Calculated properties

WC predicts that a W dopant on a Ta site (W_Ta) (site 2 of 2) in Ta4NbC5 [#12] (on 1 of 12 sublattice sites) (remark: doubtful: it includes the strain energy of another functional's geometry) has an energy of substitution of 1.7 eV.
PBEsol predicts that As substituting for C in ScAlCO [R-3m] (1 in 8) (remark: doubtful) has an energy of substitution of 1.0 eV.
rev-vdW-DF2 gives an Au dopant on a Rh site (Au_Rh) in RhAl3 [#123] (on 1 of 8 sublattice sites) (remark: doubtful: it includes the strain energy of another functional's geometry) an energy of substitution of 1.3 eV.
PBE predicts that an In dopant on a Mo site (In_Mo) in MoReS2Te2 [#44] (on 1 of 4 sublattice sites) has an energy of substitution of 1.7 eV.
PBE gives a Ga dopant on an Al site (Ga_Al) (site 2 of 3) in WAl5 [#182] (on 1 of 30 sublattice sites) an energy of substitution of 0.3 eV.
MACE-MPA-0 (machine-learned potential) predicts that Ni substituting for Rh in IrRhAl4 [I4/mmm] (1 in 4) has an energy of substitution of 0.9 eV.
WC predicts that an O dopant on a N site (O_N) in TiMoN2 [#164] (on 1 of 18 sublattice sites) (remark: doubtful: it includes the strain energy of another functional's geometry) has an energy of substitution of -1.6 eV.
r²SCAN gives a Si dopant on a C site (Si_C) in Hf2InC MAX phase (on 1 of 8 sublattice sites) an energy of substitution of 3.3 eV.
PBEsol gives an As dopant on a Te site (As_Te) in Hg4Te3S [#215] (on 1 of 12 sublattice sites) an energy of substitution of 0.8 eV.
PBE+D3(BJ) predicts that B substituting for C (site 1 of 2) in 4H-SiC [P63mc] (1 in 16) (remark: doubtful: it includes the strain energy of another functional's geometry) has an energy of substitution of 2.2 eV.
PET-MAD-S 1.6 (machine-learned potential) predicts that Au at a substitutional site (Au_Ag) in Ag (on 1 of 27 sublattice sites) has an energy of substitution of -0.2 eV.
LDA predicts that a S dopant on a Se site (S_Se) in CdIn2Se4 [#111] (on 1 of 16 sublattice sites) has an energy of substitution of -0.2 eV.